Formula & Space group & Case & Method & Remark & Result \\
\hline
Zn and Zr co-doped wurtzite AlN (8.33% and 8.33% of cation sites, respectively) & - & single-domain (0001) epitaxial film, 0% biaxial strain, alloy modeled by one Al₄₀Zn₄Zr₄N₄₈ SQS & PBEsol & not checked against measurements & piezoelectric stress coefficient e33 1.87 C/m2; piezoelectric stress coefficient e31 -0.70 C/m2; piezoelectric stress coefficient e15 -0.35 C/m2; piezoelectric modulus e31,f of a laterally clamped film -1.42 C/m2 \\
m-ZrO₂ (011) slab in vacuum (P21/c, 8 cation layers) & - & each face with 3 O exchanged for NH per 38 Å² & r2SCAN+rVV10 & not checked against measurements & expansion (+) or contraction (−) of the 1–2 cation layer spacing relative to bulk (numbering starts at the outermost layer, both faces averaged) -11.3 %; expansion (+) or contraction (−) of the 2–3 cation layer spacing relative to bulk (numbering starts at the outermost layer, both faces averaged) 1.5 %; expansion (+) or contraction (−) of the 3–4 cation layer spacing relative to bulk (numbering starts at the outermost layer, both faces averaged) -0.4 %; expansion (+) or contraction (−) of the 4–5 cation layer spacing relative to bulk (numbering starts at the outermost layer, both faces averaged) 0.4 % \\
gas-phase dissociation PdMe2 → PdMe + CH3 & - & - & CCSD(T)//ωB97X-D3(BJ) & not checked against measurements & bond dissociation energy D_0 2.28 eV \\
monoclinic ordered Hf₀.₅Zr₀.₅O₂ & Pc, No. 7 & oxygen vacancy defect neighboring aluminum on the zirconium site, polar orthorhombic phase, Hf and Zr in alternate (001) planes, charge -1, on the O site with 2 Hf at 2.12 to 2.24 Å and 2 Zr at 2.15 to 2.26 Å, atom: Zr with 6 O at 2.06 to 2.27 Å, 2.1 Å from the defect & PBEsol ΔSCF on r2SCAN geometries & such values missed their lab check, which had only other elements & Zr 3d BE shift vs. pristine crystal -1.36 eV \\
the aqueous cleavage of the Si-O bond of Si(CH=CH2)(OH)2-OSiH3 (a cluster model of a low-k film or a silane's monolayer) by water (helped by H3PO4) & - & 3 further explicit waters, etchant at 1 mol/L, associative path & ωB97M-V/SMD//B3LYP-D4 & this method missed its lab check & electronic energy of the exit-channel complex relative to the separated-reactant asymptote -27.0 kJ mol⁻¹ \\
amorphous SiO₂ with a free OH coverage of 1.4 per nm² & - & ligand transfer O* + SF4 → O-SF3* + F*, which hands F to a top Si atom (originally bonded to 4 O), surface unit cell of 1.45 nm² & r2SCAN+rVV10 & one patch of a glass that a learned potential made; the site is in a strained three-membered ring; the surface is metastable, as it has a lower form & ΔE_ZPE for the barrier measured from the adsorbed state 0.02 eV; ZPE correction to ETS (referenced to separated reactants) 0.04 eV; ΔZPE_ads (before reaction) 0.02 eV \\
isolated carbon adatom on an unsupported 2H-MoTe₂ monolayer & - & - & dielectric-dependent range-separated hybrid r2SCAN & the defect holds the carrier little better than the perfect sheet does; the same atoms are lower as another defect; one charge is never the lowest in HSE06 (negative U); such values missed their lab check & (0/-1) level relative to the valence band maximum 2.02 eV; (0/-1) level's depth below the conduction band minimum -0.12 eV; ε(0/-1) − E_vac -3.38 eV; (-1/-2) level relative to the valence band maximum 2.03 eV; (-1/-2) level's depth below the conduction band minimum -0.13 eV; ε(-1/-2) − E_vac -3.37 eV \\
gas-phase abstraction pathway from ZrCl₄ + SiH₃ to ZrCl₃ + SiH₃Cl & - & - & ωB97X-D3(BJ) & - & Zr–Cl interatomic distance for the bond that reacts in the first reactant 2.31 angstrom; Mayer bond order in reactant 1 of the Zr–Cl bond involved in the reaction 1.12; Hirshfeld partial charge on the Zr atom of the first reactant 0.63 e \\
Ti(0001) with 0.8 F per nm² on its terrace & - & etch step *TiF3 + *F → TiF4(g) (the Ti is an adatom, and takes F from the terrace), 1.19 nm² cell & transition-state theory on RPBE//r2SCAN+rVV10 & not checked against measurements; a higher saddle may lie on the way; its electronic state is in doubt; r2SCAN+rVV10's magnetism here may be an artefact; the products lie above the transition state & base-10 logarithm of the rate constant over the barrier, in s⁻¹, at 25 °C 3.6; base-10 logarithm of the rate constant over the barrier, in s⁻¹, at 250 °C 7.7; base-10 logarithm of the rate constant over the barrier, in s⁻¹, at 600 °C 9.8 \\
a free-standing (110) film of 10 cation layers cut from rock salt (Fm-3m) MgO & - & 2×2 cell, with 2 NH3 taken up on each face per 50 Å² cell & one-shot HSE06 on r2SCAN+rVV10 orbitals and geometries & not checked against measurements & surface energy per unit area (mean of both faces, relative to the crystal and free NH3 at 0 K) 1.3 J/m2; energy relative to the bulk rock salt (Fm-3m) phase and free NH3 at 0 K 195.2 meV per cation; binding energy per adsorbed NH₃ relative to the pristine film (negative for favorable binding) -1.778 eV \\
As substituting for Si at the Σ5 (001) twist grain boundary in diamond-cubic Si & - & substituting for Si 1.2 Å from the boundary plane, charge 0, one solute atom per 1.48 nm² & r2SCAN & not checked against measurements; a carrier is delocalized, so it depends on the cell's size & energy of the segregated solute minus that of the solute on a substitutional site in bulk Si -0.28 eV \\
hydrogen interstitial (H_i) in amorphous InGaZnO₄ & - & - & HSE06 & a learned potential made the glass; not checked against measurements; the RPA puts such levels lower in energy; some of its traps are shallow in r2SCAN, and may ionise in a larger cell & standard deviation among sites of the thermodynamic charge transition level (+1/-1) 0.21 eV; transition energy E(+1/-1), standard deviation over sites, after any downhill jump in each charge state 0.20 eV \\
hexagonal lead tantalum selenide (PbTaSe₂) & P6̄m2, No. 187 & - & PBEsol + Boltzmann transport with electron-phonon scattering & the same calculation in r2SCAN missed its lab check on Hall coefficients for a constant mean free path; the lattice has imaginary phonons at 295 K in one or more functionals; so anisotropic that a polycrystal's value can lie far from the mean & ordinary RH at 295 K (H ∥ a, low-field limit, negative if electron-like) 2.53 ×10⁻¹⁰ m³/C; low-field ordinary Hall coefficient RH at 295 K for B ∥ c 1.13 ×10⁻¹⁰ m³/C; ordinary RH at 295 K (low-field limit, directional average, negative if electron-like) 2.06 ×10⁻¹⁰ m³/C; 295 K Hall mobility calculated from directional means (phonon scattering only) 5.0 cm² V⁻¹ s⁻¹ \\
Ce-doped m-ZrO₂ (P21/c), 12.5 cat% Ce & - & +2% biaxial strain relative to the polar phase's (111) plane, lowest-energy orientation for this phase, one Zr₂₈Ce₄O₆₄ SQS cell & LDA & not checked against measurements & direction-averaged clamped-strain static permittivity 23.0; static κ normal to the film at fixed strain, with the long axis about 55° and the 2-fold axis about 55° off the film normal and the normal in the obtuse angle 23.6; ε∞ (mean) 5.78; smallest principal value of εr^S (static) 20.5; intermediate principal component of the static permittivity tensor (clamped) 23.4; largest principal static dielectric constant at fixed strain 25.0 \\
the reaction SiI(CH3)3* → SiI(CH3)2* + CH3* on Cu(111) & - & - & rev-vdW-DF2 & this method missed its lab check; only an estimate, as no saddle converged & forward activation barrier from the adsorbed reactant 1.04 eV; apparent activation barrier, referenced to the gas-phase reactant 0.37 eV \\
the gas-phase abstraction WF6 + SiH3 → WF5 + SiH3F & - & - & PBE0-D3(BJ)//ωB97X-D3(BJ) & the same calculation in ωB97M-V missed its lab check on transition metals' reaction enthalpies; strong spin-orbit coupling is left out & heat of reaction ΔH at 298 K -114.4 kJ mol⁻¹ \\